First-principles data

According to GFN1-xTB (tight binding), HgPb$_{5}$Se$_{3}$Te$_{3}$ (space group P3m1) has a Voigt–Reuss–Hill shear modulus of 41.48 GPa, a Hill-averaged Young's modulus of 107.9 GPa, an elastic tensor component C$_{11}$ of 136.9 GPa, an elastic tensor component C$_{12}$ of 47.89 GPa, an elastic tensor component C$_{13}$ of 80.05 GPa and an elastic tensor component C$_{33}$ of 122.5 GPa.
According to PET-OMAD-S (machine-learned potential), Ge$_{3}$In$_{8}$ (space group C2/m) (remark: doubtful: it relaxed to a cell whose proportions differ from the given one's by over 8%) has a Voigt–Reuss–Hill shear modulus of 7.34 GPa, a Hill-averaged Young's modulus of 20.84 GPa, a ν$_{H}$ of 0.419, an isotropic aggregate V$_{P}$ of 2.688 km s⁻¹, a S-wave velocity of the polycrystalline material of 1.005 km s⁻¹ and a Θ$_{D}$ (elastic) of 118.4 K.
According to DFT (PBEsol), 2H-Si$_{0.5}$Ge$_{0.5}$ has a Voigt–Reuss–Hill shear modulus of 56.03 GPa, a Hill-averaged Young's modulus of 136.9 GPa, an elastic tensor component C$_{11}$ of 166.2 GPa, an elastic tensor component C$_{12}$ of 46.41 GPa and an elastic tensor component C$_{13}$ of 30.54 GPa.
According to SevenNet-0 (machine-learned potential), ordered CsCaAs$_{0.5}$Sb$_{0.5}$ (space group P4mm) (remark: doubtful: it relaxed to a cell whose proportions differ from the given one's by over 8%) has a Voigt–Reuss–Hill shear modulus of 8.66 GPa, a Hill-averaged Young's modulus of 22.20 GPa, an elastic tensor component C$_{11}$ of 29.47 GPa, an elastic tensor component C$_{12}$ of 14.64 GPa, an elastic tensor component C$_{13}$ of 10.41 GPa and an elastic tensor component C$_{33}$ of 24.15 GPa.
According to PET-OMat-S (machine-learned potential), NiRhScSn (space group F-43m) has a Voigt–Reuss–Hill shear modulus of 31.03 GPa, a Hill-averaged Young's modulus of 86.65 GPa, an elastic tensor component C$_{11}$ of 207.9 GPa, an elastic tensor component C$_{12}$ of 76.19 GPa, an elastic tensor component C$_{13}$ of 132.9 GPa and an elastic tensor component C$_{33}$ of 151.2 GPa.
At the PET-OMat-S (machine-learned potential) level, PtPdPb4 (space group P4/mmm) shows a Voigt–Reuss–Hill shear modulus of 12.35 GPa, a Hill-averaged Young's modulus of 34.66 GPa, an elastic tensor component C$_{11}$ of 75.49 GPa, an elastic tensor component C$_{12}$ of 60.77 GPa, an elastic tensor component C$_{13}$ of 42.54 GPa and an elastic tensor component C$_{33}$ of 93.12 GPa.
At the DFT (PBEsol) level, Ca$_{2}$GeSe$_{4}$ (space group Cmmm) shows a Voigt–Reuss–Hill shear modulus of 22.60 GPa, a Hill-averaged Young's modulus of 56.87 GPa, a ν$_{H}$ of 0.258, an isotropic aggregate V$_{P}$ of 4.113 km s⁻¹, a S-wave velocity of the polycrystalline material of 2.348 km s⁻¹ and a Θ$_{D}$ (elastic) of 258.6 K.
According to PET-OMat-S (machine-learned potential), MgMn$_{3}$SSe$_{3}$ (space group P3m1) has a Voigt–Reuss–Hill shear modulus of 15.33 GPa, a Hill-averaged Young's modulus of 41.77 GPa, an elastic tensor component C$_{11}$ of 72.60 GPa, an elastic tensor component C$_{12}$ of 42.42 GPa, an elastic tensor component C$_{13}$ of 36.86 GPa and an elastic tensor component C$_{33}$ of 77.81 GPa.
At the SevenNet-l3i5 (machine-learned potential) level, Co$_{2}$Ni$_{3}$Pd$_{3}$ (space group Pmmm) shows a Voigt–Reuss–Hill shear modulus of 71.49 GPa, a Hill-averaged Young's modulus of 190.1 GPa, a ν$_{H}$ of 0.330, an isotropic aggregate V$_{P}$ of 5.323 km s⁻¹, a S-wave velocity of the polycrystalline material of 2.682 km s⁻¹ and a Θ$_{D}$ (elastic) of 382.7 K.
According to EAM (force field), FeCo2Pt4Ni (space group P2/m) has a Voigt–Reuss–Hill shear modulus of 60.59 GPa, a Hill-averaged Young's modulus of 166.7 GPa, a ν$_{H}$ of 0.376, an isotropic aggregate V$_{P}$ of 4.304 km s⁻¹, a S-wave velocity of the polycrystalline material of 1.920 km s⁻¹ and a Θ$_{D}$ (elastic) of 275.8 K.
According to MACE-MPA-0 (machine-learned potential), In$_{3}$Rh$_{4}$Sc (space group R-3m) has a Voigt–Reuss–Hill shear modulus of 51.07 GPa, a Hill-averaged Young's modulus of 136.8 GPa, an elastic tensor component C$_{11}$ of 230.9 GPa, an elastic tensor component C$_{12}$ of 104.6 GPa, an elastic tensor component C$_{13}$ of 88.29 GPa and an elastic tensor component C$_{33}$ of 253.7 GPa.
At the rVV10 level, HfPtSSe$_{3}$ (space group Pm) shows a Voigt–Reuss–Hill shear modulus of 21.58 GPa, a Hill-averaged Young's modulus of 54.96 GPa and a ν$_{H}$ of 0.273.